{"formula": "Ca₂ZrO₄", "sg": "Cmmm", "case": "no spin", "xc": "DFT (r2SCAN)", "mass per unit volume [g/cm3]": 3.66, "energy of cohesion [eV per atom]": 6.44}
{"formula": "FeSc₂Te₄", "sg": "Pm", "xc": "r2SCAN+rVV10", "mass per unit volume [g/cm3]": 5.38, "energy of cohesion [eV per atom]": 4.30}
{"formula": "SnMoSe₅", "sg": "P3m1", "xc": "r2SCAN+rVV10", "mass per unit volume [g/cm3]": 6.15, "energy above the convex hull of competing phases [meV atom⁻¹]": 292, "energy of cohesion [eV per atom]": 3.50, "electronic density of states at the Fermi level N(EF) [per eV per atom]": 0.34}
{"formula": "Al2O3", "sg": "P-1", "xc": "DFT (r2SCAN)", "mass per unit volume [g/cm3]": 3.83, "energy of cohesion [eV per atom]": 6.40, "measured": "Al2O3 (corundum, R-3c): density 3.986 g/cm³ (from X-ray cell); Al2O3 (phase not stated): cohesive energy 3077 kJ/mol (298 K, atomisation enthalpy at 25 C, from thermochemical cycle)"}
{"formula": "Hg2Te", "sg": "P3121", "xc": "r2SCAN+rVV10", "mass per unit volume [g/cm3]": 9.65, "energy above the convex hull of competing phases [meV atom⁻¹]": 70, "energy of cohesion [eV per atom]": 1.37, "electronic density of states at the Fermi level N(EF) [per eV per atom]": 0.15}
{"formula": "CoF₃", "sg": "C2/m", "xc": "r2SCAN+U", "mass per unit volume [g/cm3]": 3.79, "energy above the convex hull of competing phases [meV atom⁻¹]": 7, "measured": "CoF3 (phase not stated): density 3.88 g/cm³ (hexagonal crystals)"}
{"formula": "CuCl₂", "sg": "P2₁/c", "xc": "r2SCAN+U", "mass per unit volume [g/cm3]": 3.70, "measured": "CuCl2 (C2/m): density 3386 kg/m³ (298 K)"}
{"formula": "CuGe₂Sb₂", "sg": "R3", "xc": "r2SCAN+rVV10", "mass per unit volume [g/cm3]": 5.88, "energy above the convex hull of competing phases [meV atom⁻¹]": 146, "energy of cohesion [eV per atom]": 3.42, "electronic density of states at the Fermi level N(EF) [per eV per atom]": 0.18}